First-principles data

Formula, Space group, expt., Theory, Remark, Formation energy [eV per atom]
MgZnSi, P-62m, -, WC, -, 0.00
HfIn2Tl, I-4m2, -, RPA@r²SCAN, -, 0.03
ordered BaTe₁.₅S₀.₅, P1, -, DFT (PBEsol), -, -1.23
Hf₂ZrTaN₄, Pmm2, -, DFT (PBEsol), -, -1.70
zinc oxide, R3m, "ZnO (zincite, P63mc): formation enthalpy -348.28 kJ/mol (298 K)", MACE-MPA-0 (machine-learned potential), -, -1.57
Zn₅S₂SeTe₂, I-4m2, -, HSE06 hybrid DFT, doubtful: it includes the strain energy of another functional's geometry, -0.76
MgCd5S2Te4, P3m1, -, PET-OMAD-S (machine-learned potential), -, -0.51
LiBaScSb₂, I-4m2, -, HSE06 hybrid DFT, -, -1.06